{"compound": "LiFeN", "space_group": "P6_3mc, no. 186", "method": "GGA-PBEsol", "atomic volume [Å3/atom]": 10}